indium arsenate in I4_1/amd, #141, neutral In monovacancy (V_In), 36-atom cell
functional: DFT (r2SCAN)
remark: doubtful
total spin magnetic moment of the cell: 3 μB

Zn4SSe3 in Cm, #8
functional: GW (G0W0@r2SCAN)
calculated widest band gap in the vicinity of the Fermi level: 2.570 eV
calculated energy gap between occupied and unoccupied states: 2.570 eV

Au2Cu in I4/mmm, (001) surface, 5.5 Å film
functional: DFT (PBEsol)
work function φ: 5.1 eV

MoWTaSi6 in I4mm, #107
functional: DFT (PBEsol)
bulk modulus K: 214 GPa

Sc3In2Te6 in C2/m, (110) surface, 11.9 Å film
functional: DFT (PBEsol)
surface energy γ: 0.4 J/m2

MgIn2Ga in I-4m2, (110) surface, 6.6 Å film
functional: DFT (PBEsol)
surface energy γ: 0.6 J/m2

Al2Ga5P5As2 in Cm, #8, neutral Ga monovacancy (V_Ga) (site 5 of 5), 28-atom cell
functional: hybrid DFT (HSE06)
calculated widest band gap in the vicinity of the Fermi level: 1.649 eV
calculated energy gap between occupied and unoccupied states: 0.000 eV

Fe4Pt3Ni in P4/mmm, (110) surface, 5.6 Å film
functional: PET-OMat-S (machine-learned potential)
surface energy γ: 2.2 J/m2

ruthenium, substitutional Y dopant (Y_Ru), 1 in 36
functional: MACE-MPA-0 (machine-learned potential)
substitution energy: 1.7 eV

Ta4Nb2C5 in C2/m, (110) surface, 13.5 Å film
functional: hybrid DFT (HSE06)
remark: doubtful: it includes the strain energy of another functional's geometry
surface energy γ: 3.1 J/m2

HfNa2I6 in R-3, #148, isolated sheet, 2 layers
functional: HSE06+D3
electron affinity (EA): 3.8 eV

Hf3Se2Te4 in P3m1, #156, neutral Se monovacancy (V_Se) (site 1 of 2), 36-atom cell, from the pure elements
functional: PET-MAD-S 1.6 (machine-learned potential)
remark: doubtful: it includes the strain energy of another functional's geometry
formation energy E_f: 4.3 eV

AgKC2 in P4_2/mmc, #131
functional: DFT (PBEsol)
directionally averaged hole effective mass (harmonic mean): 2.023 m₀

B11 TiAu in P4/nmm
functional: hybrid DFT (HSE06)
density of electronic states g(E) within roughly 0.4 eV on either side of the Fermi level: 0.377 states/eV per atom

FeRuTi6, film, in (100) orientation,, about 11 Å thick ({110} on the underlying tetragonal axes), with Co for the outermost Fe
functional: DFT (PBEsol)
work function φ: 4.2 eV

VCsS2O8 in P-3, #147, neutral O monovacancy (v_O) (4-fold site), 36-atom cell
functional: hybrid DFT (HSE06)
calculated energy gap between occupied and unoccupied states: 3.198 eV
total spin magnetic moment of the cell: 6 μB
maximum local spin moment: 1.647 μB